Computed values

When interstitial H segregated to the B20 CoSi(001)/TiN(111) interface with Ti termination of the TiN (most energetically favourable site, 1 impurity atom per 1.15 nm², cell matching 6:15, misorientation 0°, strain on TiN 1.5%/-2.4%) is calculated with DFT (r2SCAN) (remark: an idealized interface, with no sites tried inside the TiN; the host has moments that may be an artifact; the interface was relaxed in a higher electronic state), the nearest Co neighbor distance of the H solute is 1.68 Å, the nearest Ti neighbor distance of the H solute is 1.91 Å, the Bader charge of the H solute is -0.56 e and the Voronoi polyhedral volume of the H solute atom is 8.7 Å^3.